1. MoW3O12 (#148): PBE min. optical phonon freq. at Γ (imag. as negative) -326.8 cm-1
2. TiHf2CN2 (#107): PW91 (remark: doubtful: it includes the strain energy of another functional's geometry) ΔEf -1.7 eV per atom